Simulation summary

compound	symmetry	functional	result
monoclinic In2AuAg6	C2/m	DFT (r2SCAN)	absorptive part of the interband relative permittivity at 3 eV 5.5; absorptive part of the interband relative permittivity at 5 eV 3.4
Y3CoAg	P-1	DFT (r2SCAN)	C24 4.5 GPa; C25 -2.4 GPa; C26 -1.4 GPa; C34 -3.7 GPa; C35 1.2 GPa; C36 -2.7 GPa
cubic Mn2NiTe4	Fd-3m	DFT (r2SCAN)	n(Te 5p) per atom summed over filled states 4.5; occupied Te 5p band center relative to the Fermi level -3.14 eV
Ba3Fe2TeO9	P63mc	r2SCAN+U shifted to the HSE06 gap	ordinary index n_o at 589 nm (E ⊥ c) 2.13; refractive index n_c at 589 nm 2.09
tetragonal WNbTa2	P4/mmm	DFT (r2SCAN)	magnitude of the Nb quadrupole coupling constant 3.49 MHz; highest-frequency Nb NQR line 0.581 MHz; V_zz at the W nucleus -2.60 ×10²¹ V/m²; EFG asymmetry parameter η at the W site 0.00
tetragonal Zn2Ir4FeGe	P4/mmm	DFT (r2SCAN)	d(log moment)/d(log volume) 0.35; K 248 GPa
hexagonal Al3RuMg2	P6_3/mmc	DFT (r2SCAN)	resistivity × MFP, worst axis 17.8 ×10⁻¹⁶ Ω m²
KPaVO4	Imma	r2SCAN+U	V/N 15.8 Å³ per atom
orthorhombic WNa5O4N	Cmc2_1	DFT (r2SCAN)	cohesion energy calculated with SO coupling 4.36 eV/atom
orthorhombic Cu2Sr2O5	Ima2	DFT (r2SCAN)	maximum local spin magnetic moment μ_spin within a sphere 0.34 μB; energy change from the most favourable altermagnetic order to the most favourable competing order -1.5 meV per magnetic atom
monoclinic La3NSe2	C2/c	r2SCAN+rVV10	Fermi-level DOS projected onto La 5d orbitals (per eV per La atom) 0.63; Fermi-level DOS projected onto La 4f orbitals (per eV per La atom) 0.11; Fermi-level DOS projected onto N 2p orbitals (per eV per N atom) 0.060; Fermi-level DOS projected onto Se 4p orbitals (per eV per Se atom) 0.068
Cu2NiGe	I4/mmm	DFT (r2SCAN)	C11 207 GPa; C12 177 GPa; C13 128 GPa; C33 219 GPa; C44 62.9 GPa; C66 102 GPa